A gain peak (mostly the O-H stretch of weakly hydrogen-bonded OH bonded to Si) in the infrared difference spectrum (after less before, reacting groups only, field normal to the surface, 20 cm-1 line width) of the step O-Hf(OMe)3* + H2S → O-Hf(OMe)2(SH)* + MeOH (earlier: Hf(OMe)4 monomer binds at O-H and loses OMe as MeOH) on α-cristobalite SiO₂(101) slab bearing 4.9 single silanols (≡Si-OH) per square nanometer of surface (1.6 nm² cell) was studied in r²SCAN+rVV10 (remark: such values missed their lab check in r2SCAN+rVV10; the product may have lower forms), where its harmonic wavenumber equals 3645 cm-1.